Computed values

compound & space group & case & theory & surface energy γ [J m-2] \\
\hline
monoclinic VTaC$_{2}$ (100) & C2/m & 19.4 Å film & r2SCAN & 1.49 \\
cubic barium hexafluorosilicate (001) & Fm$\bar{3}$m & 12.8 Å film & SevenNet-0 (machine-learned potential) & 0.28 \\
laurionite-type HPbOI (010) & - & 6.3 Å film & HSE06 & 0.21 \\
tetragonal Sc$_{2}$In$_{3}$ (100) & P4/m & 10.6 Å film & SevenNet-0 (machine-learned potential) & 0.95 \\